Computed values

GGA-PBEsol predicts that GaAlO₃ in R3̄ has an energy relative to the R3c ordering of 12.13 meV per atom.